Q: What does r²SCAN give for Zr₆PtN₄ [Cmcm, No. 63]?
A: The theoretical energy gap including spin-orbit interaction is 0.00 eV.

In experiments on Tl2GeTe5 (P4/mbm), the band gap is 0.17 eV (Seebeck curve shape).
Q: What does HSE give for Tl₂GeTe₅ [P4/mbm, No. 127]?
A: The theoretical band gap is 0.19 eV.

Task: estimate the r²SCAN+rVV10 result for PdNb₂Se₄S₂ [C2/m, No. 12].
Answer: absolute value of the nuclear quadrupole coupling constant of sulfur 2.25 MHz and highest zero-field quadrupole resonance frequency of the S nuclei 1.21 MHz

Task: estimate the r²SCAN result for MnCr₂V [F4̄3m, No. 216].
Answer: absorption cross section per unit volume of a small sphere in water from 400 to 700 nm 9.5 μm²/μm³ and absorption cross section per unit volume of a small sphere in water from 700 to 1350 nm 3.6 μm²/μm³